DFT results

IrSiTe (space group P21/c); r2SCAN; bulk over shear modulus 1.53; longitudinal sound speed 5.21 km/s; transverse sound speed 3.08 km/s; mean sound speed 3.41 km/s; Debye temperature 378 K; minimum lattice thermal conductivity 0.88 W/(m K)
Sr8SbP4 (space group C2/m); r2SCAN+rVV10 (remark: metallic, and in good metals electrons carry most of the heat); bulk over shear modulus 2.09; longitudinal sound speed 3.51 km/s; transverse sound speed 1.89 km/s; mean sound speed 2.11 km/s; Debye temperature 183 K; minimum lattice thermal conductivity 0.34 W/(m K)
CaSc2Zn3 (space group P4/mmm); r2SCAN (remark: metallic, and in good metals electrons carry most of the heat); bulk over shear modulus 1.59; longitudinal sound speed 5.08 km/s; transverse sound speed 2.97 km/s; mean sound speed 3.30 km/s; Debye temperature 361 K; minimum lattice thermal conductivity 0.83 W/(m K)
Mo15Se19 (space group P6_3/m, no. 176); r2SCAN (remark: metallic, and in good metals electrons carry most of the heat); bulk over shear modulus 2.00; longitudinal sound speed 3.13 km/s; transverse sound speed 1.72 km/s; mean sound speed 1.91 km/s; Debye temperature 200 K; minimum lattice thermal conductivity 0.45 W/(m K)